Relaxed structures from a DFT study of Cu on Zn's site at the Se core of the 30° Shockley partial in ZnSe (F-43m)

They can include metastable forms and reference structures, such as a clean host or a free molecule. Learned potentials proposed many of the starting structures, and made any amorphous part.

The defect in the dipole's cell (CuSe288Zn287, charge +3), relaxed in r2SCAN:
576
Lattice="21.4935 -19.6491 0.9503 20.2659 19.6491 -1.1305 0 0 16.0278" pbc="T T T"
Se 11.007 9.378 -0.546
Zn 27.233 10.243 -0.521
Se 27.237 12.685 -0.485
Se 15.684 6.108 -0.386
Se 22.658 6.132 -0.35
Zn 24.953 6.969 -0.412
Se 17.985 9.383 -0.378
Se 24.933 9.413 -0.43
Zn 13.333 10.185 -0.442
Zn 20.3 10.207 -0.375
Se 13.361 12.655 -0.436
Se 20.316 12.662 -0.352
Zn 15.691 13.461 -0.362
Zn 22.627 13.491 -0.383
Zn 22.725 3.687 -0.269
Zn 18.004 6.929 -0.347
Se 22.678 15.947 -0.308
Zn 18.08 16.758 -0.264
Se 25.243 -0.422 -0.07
Zn 20.637 0.412 -0.071
Zn 27.491 0.462 -0.095
Se 18.349 -0.423 -0.041
Se 23.119 -3.68 0.095
Zn 18.491 -2.873 0.099
Zn 25.431 -2.879 0.121
Se 16.198 -3.715 0.184
Se 30.207 -3.625 0.23
Zn 30.188 -6.125 0.322
Zn 11.62 -3.06 0.255
Se 13.939 -7.008 0.375
Zn 9.287 -6.19 0.517
Se 9.3 -3.742 0.546
Zn 32.561 -2.915 0.575
Zn 9.426 0.423 0.598
Se 37.241 -3.724 0.664
Zn 4.719 -2.868 0.763
Se 39.71 -0.43 0.815
Se 4.874 -0.412 0.942
Se 32.777 -0.42 0.861
Zn 37.425 0.413 0.862
Zn 2.568 0.433 0.99
Se 37.587 2.862 1.063
Zn 5.1 3.698 1.196
Zn 33.083 3.787 1.205
Se 9.845 2.766 1.251
Se 33.064 6.205 1.274
Zn 30.746 0.665 1.406
Zn 7.506 6.919 1.388
Se 30.753 3.031 1.453
Zn 12.207 3.578 1.545
Se 12.167 6.053 1.516
Zn 28.408 7.022 1.458
Se 28.404 9.452 1.47
Zn 26.084 13.492 1.536
Se 26.126 6.158 1.588
Zn 14.489 6.897 1.606
Se 14.495 9.363 1.569
Se 21.463 9.394 1.626
Zn 16.817 10.186 1.623
Zn 23.769 10.222 1.581
Se 16.844 12.647 1.641
Se 23.778 12.672 1.609
Se 16.938 2.846 1.717
Se 23.892 2.858 1.744
Zn 19.251 3.669 1.742
Zn 26.158 3.722 1.661
Se 19.178 6.118 1.662
Zn 21.486 6.944 1.652
Zn 19.164 13.473 1.658
Se 19.222 15.932 1.73
Zn 21.539 16.771 1.71
Se 21.788 -0.42 1.947
Se 28.707 -0.408 1.934
Zn 17.137 0.407 1.922
Zn 24.071 0.416 1.921
Se 14.829 -0.439 1.967
Se 24.258 -16.768 2.109
Zn 19.641 -15.946 2.137
Se 19.639 -3.687 2.114
Se 26.639 -3.671 2.146
Zn 21.943 -2.872 2.091
Se 19.7 -13.496 2.213
Se 26.658 -13.498 2.223
Zn 22.019 -12.669 2.19
Se 22.04 -10.214 2.213
Zn 24.359 -9.402 2.224
Se 24.354 -6.94 2.191
Zn 19.701 -6.14 2.189
Zn 26.674 -6.143 2.234
Zn 14.999 -2.895 2.154
Zn 28.964 -2.894 2.19
Zn 15.124 -12.661 2.302
Se 29.019 -10.255 2.308
Zn 17.42 -9.405 2.26
Se 17.392 -6.957 2.251
Se 31.358 -6.953 2.344
Se 12.708 -3.718 2.319
Se 15.109 -10.226 2.351
Zn 31.338 -9.436 2.394
Zn 12.749 -6.168 2.357
Zn 10.453 -9.401 2.479
Se 10.437 -6.96 2.521
Zn 33.694 -6.18 2.512
Se 33.743 -3.701 2.58
Zn 8.172 -2.923 2.584
Se 8.399 -0.511 2.597
Se 5.858 -3.708 2.739
Zn 36.096 -2.904 2.67
Zn 40.87 0.419 2.828
Se 36.249 -0.438 2.851
Zn 6.115 0.417 2.938
Zn 34.001 0.459 2.886
Se 1.406 -0.419 2.966
Zn 36.48 3.712 3.081
Se 6.307 2.85 3.184
Se 34.155 2.887 3.187
Zn 8.695 3.517 3.322
Zn 31.906 7.019 3.292
Se 8.688 6.022 3.374
Se 29.586 6.234 3.449
Zn 29.552 3.823 3.471
Zn 10.995 6.894 3.503
Se 11.008 9.37 3.458
Zn 27.229 10.239 3.487
Se 27.225 12.677 3.528
Se 13.407 2.825 3.613
Se 15.681 6.104 3.621
Zn 24.949 6.966 3.595
Se 17.987 9.381 3.628
Se 24.93 9.408 3.578
Zn 13.332 10.185 3.563
Zn 20.301 10.206 3.632
Se 13.36 12.656 3.57
Zn 15.691 13.463 3.644
Zn 22.63 13.491 3.624
Se 27.33 2.889 3.671
Zn 15.736 3.651 3.697
Zn 22.718 3.683 3.738
Se 22.655 6.128 3.657
Zn 18.001 6.925 3.658
Se 20.319 12.661 3.655
Se 22.686 15.946 3.695
Zn 18.083 16.758 3.743
Se 20.424 2.851 3.76
Se 11.304 -0.524 3.889
Se 18.295 -0.42 3.938
Se 25.242 -0.422 3.943
Zn 13.591 0.395 3.92
Zn 20.594 0.407 3.923
Zn 27.49 0.464 3.915
Se 20.779 -16.779 4.13
Zn 23.101 -15.943 4.114
Se 23.12 -3.681 4.109
Zn 18.452 -2.869 4.098
Zn 25.431 -2.88 4.13
Se 23.172 -13.49 4.187
Zn 18.563 -12.669 4.226
Zn 25.493 -12.668 4.215
Se 25.528 -10.21 4.23
Zn 20.883 -9.402 4.219
Se 20.863 -6.947 4.197
Se 27.867 -6.936 4.249
Zn 16.216 -6.137 4.246
Zn 23.177 -6.14 4.189
Se 16.149 -3.685 4.171
Se 30.209 -3.625 4.236
Se 16.246 -13.494 4.296
Se 18.567 -10.219 4.26
Zn 27.855 -9.41 4.291
Zn 30.191 -6.125 4.327
Zn 11.516 -2.89 4.342
Zn 13.939 -9.401 4.352
Se 13.91 -6.958 4.356
Se 11.621 -10.198 4.467
Zn 9.264 -6.17 4.546
Se 9.238 -3.731 4.617
Zn 32.562 -2.915 4.581
Se 37.243 -3.722 4.67
Zn 4.73 -2.868 4.768
Se 39.714 -0.43 4.822
Se 4.887 -0.409 4.889
Se 32.776 -0.419 4.866
Zn 37.428 0.41 4.869
Zn 2.583 0.432 4.959
Se 37.591 2.858 5.068
Zn 5.11 3.7 5.175
Zn 33.083 3.795 5.21
Se 33.063 6.214 5.278
Zn 7.51 6.926 5.339
Zn 30.748 0.67 5.41
Se 9.9 2.785 5.413
Se 30.754 3.036 5.458
Se 12.186 6.107 5.533
Zn 28.405 7.02 5.466
Se 28.401 9.449 5.478
Zn 26.078 13.495 5.546
Zn 12.205 3.651 5.584
Se 26.123 6.155 5.595
Zn 14.51 6.921 5.614
Se 14.503 9.382 5.576
Se 21.462 9.392 5.634
Zn 16.825 10.196 5.629
Zn 23.768 10.221 5.589
Se 16.849 12.656 5.647
Se 23.774 12.671 5.619
Se 16.93 2.85 5.724
Zn 19.242 3.669 5.749
Zn 26.153 3.718 5.669
Se 19.176 6.119 5.67
Zn 21.484 6.942 5.659
Zn 19.169 13.479 5.663
Se 19.23 15.937 5.736
Zn 21.549 16.78 5.714
Se 23.885 2.855 5.751
Se 14.795 -0.417 5.947
Se 21.757 -0.42 5.945
Se 28.712 -0.407 5.94
Zn 10.274 0.353 5.863
Zn 17.104 0.407 5.91
Zn 24.047 0.412 5.924
Se 24.268 -16.768 6.104
Zn 19.645 -15.949 6.143
Se 19.615 -3.679 6.113
Zn 21.924 -2.87 6.094
Se 19.705 -13.499 6.217
Se 26.662 -13.495 6.208
Zn 22.023 -12.672 6.195
Se 22.045 -10.217 6.218
Zn 24.363 -9.403 6.23
Se 24.359 -6.943 6.197
Zn 19.689 -6.132 6.193
Zn 26.678 -6.144 6.24
Se 26.644 -3.672 6.152
Zn 14.97 -2.862 6.16
Zn 28.968 -2.894 6.197
Zn 15.118 -12.636 6.307
Se 29.021 -10.25 6.296
Zn 17.411 -9.39 6.263
Se 31.359 -6.954 6.35
Se 17.375 -6.94 6.251
Se 12.689 -3.715 6.321
Se 15.095 -10.195 6.351
Zn 31.343 -9.437 6.397
Zn 12.741 -6.158 6.364
Zn 10.45 -9.406 6.485
Se 10.436 -6.969 6.527
Zn 33.695 -6.179 6.519
Se 33.743 -3.701 6.587
Zn 8.128 -2.867 6.665
Zn 36.096 -2.905 6.677
Se 5.836 -3.706 6.76
Zn 40.89 0.415 6.83
Se 8.2 -0.432 6.921
Se 36.246 -0.438 6.856
Zn 5.961 0.481 6.923
Zn 33.999 0.459 6.89
Se 1.432 -0.41 6.96
Zn 36.479 3.711 7.08
Se 6.268 2.904 7.188
Se 34.154 2.887 7.19
Zn 8.639 3.682 7.313
Zn 31.908 7.021 7.299
Se 8.662 6.135 7.374
Zn 29.553 3.823 7.477
Se 29.588 6.235 7.456
Zn 11 6.915 7.52
Se 11.011 9.387 7.471
Zn 27.23 10.243 7.495
Se 27.23 12.683 7.536
Se 13.439 2.852 7.628
Se 15.689 6.122 7.633
Zn 24.947 6.966 7.603
Se 17.989 9.387 7.636
Se 24.931 9.409 7.586
Zn 13.337 10.191 7.574
Zn 20.303 10.209 7.639
Se 13.363 12.66 7.579
Zn 22.628 13.495 7.632
Se 27.331 2.889 7.675
Zn 15.755 3.676 7.713
Zn 22.711 3.68 7.746
Se 22.653 6.126 7.665
Zn 18.008 6.934 7.668
Se 20.318 12.664 7.663
Zn 15.693 13.464 7.652
Se 22.678 15.95 7.709
Zn 18.082 16.76 7.746
Se 20.415 2.849 7.768
Se 18.255 -0.414 7.947
Se 25.242 -0.424 7.938
Zn 20.565 0.403 7.927
Zn 27.49 0.464 7.915
Se 11.466 -0.442 7.984
Zn 13.712 0.436 7.982
Se 20.784 -16.781 8.134
Zn 23.107 -15.945 8.113
Se 23.119 -3.683 8.104
Zn 18.434 -2.862 8.103
Zn 25.43 -2.88 8.132
Se 23.178 -13.491 8.191
Zn 18.564 -12.67 8.226
Zn 25.503 -12.676 8.214
Se 25.532 -10.215 8.235
Zn 20.884 -9.403 8.22
Se 20.864 -6.949 8.192
Zn 23.178 -6.14 8.19
Se 16.124 -3.672 8.177
Se 30.211 -3.625 8.244
Se 16.247 -13.495 8.289
Se 18.57 -10.22 8.253
Zn 27.859 -9.417 8.291
Se 27.869 -6.941 8.254
Zn 16.206 -6.126 8.252
Zn 30.192 -6.126 8.333
Zn 11.528 -2.86 8.317
Zn 13.933 -9.376 8.364
Se 13.893 -6.926 8.378
Se 11.622 -10.195 8.474
Zn 9.276 -6.181 8.549
Se 9.272 -3.74 8.622
Zn 32.564 -2.914 8.589
Se 37.243 -3.721 8.676
Zn 4.719 -2.854 8.781
Se 39.711 -0.428 8.818
Se 4.863 -0.398 8.933
Se 32.778 -0.419 8.874
Zn 37.426 0.412 8.87
Zn 2.566 0.433 8.991
Zn 9.412 0.411 8.985
Se 37.589 2.861 9.071
Zn 5.087 3.707 9.189
Zn 33.083 3.788 9.215
Se 9.779 2.829 9.345
Se 33.065 6.206 9.282
Zn 30.746 0.665 9.416
Zn 7.49 6.951 9.367
Se 30.754 3.031 9.464
Se 12.16 6.055 9.545
Zn 28.408 7.022 9.472
Se 28.406 9.453 9.485
Zn 12.154 3.575 9.566
Se 26.126 6.158 9.601
Zn 14.484 6.895 9.624
Se 14.493 9.362 9.586
Se 21.462 9.392 9.641
Zn 16.815 10.184 9.637
Zn 23.767 10.223 9.595
Se 23.776 12.673 9.626
Zn 26.079 13.5 9.551
Se 16.928 2.842 9.739
Zn 26.157 3.721 9.673
Se 19.174 6.115 9.68
Zn 21.482 6.942 9.667
Se 16.842 12.646 9.655
Zn 19.161 13.473 9.671
Se 19.216 15.931 9.744
Zn 21.531 16.774 9.72
Se 23.891 2.856 9.755
Zn 19.242 3.666 9.763
Se 21.777 -0.423 9.927
Se 28.707 -0.408 9.944
Zn 24.062 0.413 9.92
Zn 17.097 0.4 9.956
Se 24.25 -16.765 10.117
Zn 19.643 -15.947 10.143
Se 19.627 -3.687 10.099
Zn 21.933 -2.873 10.092
Se 14.777 -0.418 10.055
Se 19.704 -13.497 10.221
Se 26.652 -13.489 10.227
Zn 22.023 -12.67 10.196
Se 22.043 -10.215 10.222
Zn 24.363 -9.403 10.232
Se 17.387 -6.955 10.236
Se 24.356 -6.942 10.201
Zn 19.697 -6.14 10.19
Zn 26.677 -6.144 10.243
Se 26.641 -3.672 10.156
Zn 14.977 -2.866 10.188
Zn 28.965 -2.894 10.202
Zn 15.123 -12.656 10.303
Se 15.107 -10.219 10.334
Se 29.016 -10.231 10.314
Zn 17.42 -9.403 10.261
Zn 31.341 -9.428 10.408
Se 31.359 -6.947 10.359
Zn 12.727 -6.098 10.389
Se 12.655 -3.624 10.382
Zn 10.459 -9.406 10.494
Se 10.442 -6.965 10.539
Zn 33.696 -6.176 10.527
Se 33.744 -3.698 10.595
Zn 8.163 -2.922 10.652
Zn 36.098 -2.902 10.684
Se 5.848 -3.698 10.767
Zn 40.858 0.42 10.836
Se 8.314 -0.479 10.95
Se 36.252 -0.436 10.864
Zn 34.003 0.458 10.898
Se 1.389 -0.415 10.966
Zn 6.026 0.424 10.955
Zn 36.481 3.711 11.089
Se 6.245 2.869 11.197
Se 34.155 2.886 11.198
Zn 8.588 3.653 11.328
Zn 31.908 7.006 11.304
Se 8.652 6.115 11.387
Zn 29.553 3.818 11.483
Se 29.585 6.228 11.462
Zn 10.99 6.905 11.522
Se 11.006 9.378 11.477
Zn 27.231 10.239 11.5
Se 27.228 12.68 11.542
Se 13.375 2.763 11.641
Se 15.666 6.083 11.639
Zn 24.952 6.968 11.608
Se 17.979 9.371 11.643
Se 24.931 9.411 11.592
Zn 13.332 10.186 11.58
Zn 20.294 10.2 11.645
Se 13.36 12.656 11.586
Zn 22.622 13.489 11.637
Se 27.329 2.887 11.682
Zn 15.713 3.627 11.715
Se 22.658 6.131 11.671
Zn 17.988 6.915 11.673
Se 20.312 12.656 11.669
Zn 15.69 13.462 11.659
Se 22.667 15.944 11.711
Se 20.435 2.852 11.772
Zn 22.726 3.686 11.751
Zn 18.08 16.76 11.757
Se 18.345 -0.428 11.925
Se 25.24 -0.424 11.945
Zn 20.631 0.408 11.92
Zn 27.488 0.462 11.922
Se 20.77 -16.777 12.142
Zn 23.091 -15.937 12.121
Se 23.117 -3.682 12.11
Zn 18.475 -2.877 12.101
Zn 25.43 -2.881 12.138
Zn 13.727 0.383 12.145
Se 23.169 -13.485 12.2
Zn 18.565 -12.671 12.234
Zn 25.49 -12.665 12.225
Se 25.526 -10.206 12.244
Zn 20.884 -9.404 12.227
Se 20.862 -6.948 12.199
Zn 16.233 -6.164 12.248
Zn 23.177 -6.141 12.198
Se 16.179 -3.714 12.155
Se 16.247 -13.495 12.297
Se 18.568 -10.221 12.262
Zn 13.947 -9.431 12.344
Zn 27.851 -9.402 12.305
Se 13.927 -6.99 12.331
Se 27.865 -6.93 12.263
Zn 30.19 -6.121 12.342
Se 30.209 -3.622 12.251
Se 11.625 -10.214 12.477
Zn 11.578 -3.009 12.504
Zn 9.276 -6.202 12.562
Se 9.274 -3.757 12.645
Zn 32.563 -2.913 12.596
Se 37.241 -3.722 12.685
Zn 4.703 -2.861 12.784
Se 39.714 -0.428 12.838
Cu 9.308 0.544 12.845
Se 4.809 -0.403 12.915
Se 32.778 -0.419 12.88
Zn 37.427 0.412 12.884
Zn 2.526 0.44 12.976
Se 11.501 -0.564 13.146
Se 37.588 2.861 13.082
Zn 5.073 3.709 13.194
Zn 33.083 3.787 13.224
Se 33.064 6.205 13.292
Zn 30.746 0.665 13.423
Se 9.78 2.824 13.361
Zn 7.483 6.955 13.375
Se 30.754 3.031 13.471
Se 12.157 6.058 13.546
Zn 28.405 7.012 13.479
Se 28.398 9.441 13.491
Zn 12.154 3.585 13.585
Se 26.123 6.154 13.608
Zn 14.485 6.894 13.628
Se 14.492 9.36 13.59
Se 21.463 9.397 13.647
Zn 16.815 10.183 13.642
Zn 23.769 10.224 13.602
Se 23.776 12.675 13.631
Zn 26.08 13.499 13.557
Se 16.955 2.847 13.732
Zn 26.158 3.718 13.682
Se 19.18 6.125 13.683
Zn 21.488 6.948 13.672
Se 16.843 12.646 13.662
Zn 19.162 13.474 13.677
Zn 21.538 16.778 13.729
Se 23.892 2.855 13.764
Zn 19.262 3.68 13.759
Se 19.221 15.933 13.752
Zn 17.286 0.423 13.94
Zn 24.066 0.412 13.935
Se 15.039 -0.483 14.008
Se 21.78 -0.419 13.952
Se 28.707 -0.408 13.952
Se 24.235 -16.762 14.123
Se 19.634 -3.687 14.118
Zn 21.939 -2.87 14.103
Zn 19.641 -15.946 14.157
Se 19.702 -13.496 14.232
Se 26.646 -13.488 14.23
Zn 22.021 -12.67 14.211
Se 22.042 -10.215 14.233
Zn 24.361 -9.403 14.247
Se 24.355 -6.941 14.212
Zn 19.699 -6.14 14.202
Se 26.639 -3.671 14.165
Zn 15.081 -2.938 14.187
Zn 28.964 -2.893 14.21
Zn 15.122 -12.655 14.314
Se 29.012 -10.229 14.32
Zn 17.417 -9.407 14.273
Se 17.388 -6.958 14.256
Zn 26.675 -6.144 14.257
Se 15.101 -10.217 14.351
Zn 31.339 -9.431 14.414
Se 31.357 -6.949 14.366
Zn 12.79 -6.318 14.381
Se 12.834 -3.89 14.358
Zn 10.453 -9.441 14.5
Se 10.451 -7.006 14.537
Zn 33.694 -6.178 14.534
Se 33.742 -3.7 14.602
Zn 8.131 -2.862 14.633
Zn 36.095 -2.904 14.692
Se 8.144 -0.39 14.723
Se 5.839 -3.698 14.765
Se 36.248 -0.437 14.873
Zn 40.878 0.417 14.855
Zn 5.898 0.469 14.942
Zn 34 0.458 14.906
Se 1.419 -0.412 14.994
Zn 36.479 3.711 15.098
Se 6.235 2.895 15.205
Se 34.154 2.886 15.207
Zn 8.593 3.688 15.325
Zn 31.907 7.007 15.316
Se 8.65 6.133 15.392
Zn 29.554 3.818 15.492
Se 29.585 6.228 15.47
Zn 10.993 6.905 15.529
Se 11.627 -0.607 15.59
Se 13.445 2.809 15.614
Se 27.331 2.887 15.691
Zn 15.764 3.662 15.713
Se 20.433 2.854 15.78
Zn 13.869 0.417 15.924
Zn 23.098 -15.941 16.139
Se 20.776 -16.779 16.154
Se 23.172 -13.488 16.213
Zn 18.562 -12.67 16.244
Zn 25.498 -12.676 16.243
Zn 20.881 -9.403 16.237
Se 20.862 -6.948 16.211
Zn 23.176 -6.139 16.207
Se 16.245 -13.495 16.308
Se 18.566 -10.221 16.274
Se 25.528 -10.215 16.255
Zn 27.855 -9.417 16.323
Se 27.865 -6.94 16.274
Zn 16.238 -6.166 16.272
Zn 13.952 -9.445 16.383
Se 11.624 -10.212 16.494
